Computed values

- VWB2 (Amm2): r²SCAN states at the Fermi level 0.42 per eV per atom
- ordered YPd2In0.5Ga1.5 (P-4m2): r²SCAN states at the Fermi level 0.56 per eV per atom
- Sr2MnNi3As4 (P-4m2): r²SCAN states at the Fermi level 0.34 per eV per atom
- BaPdAuSn2 (P4/nmm): r²SCAN states at the Fermi level 0.48 per eV per atom
- TbRuB2 (Pnma): r²SCAN states at the Fermi level 0.65 per eV per atom
- Mn5As (Cmmm): r²SCAN states at the Fermi level 0.55 per eV per atom
- SrRhInSn (R3m): r²SCAN states at the Fermi level 0.52 per eV per atom
- Pd2CuAu6 (C2/m): r²SCAN states at the Fermi level 0.28 per eV per atom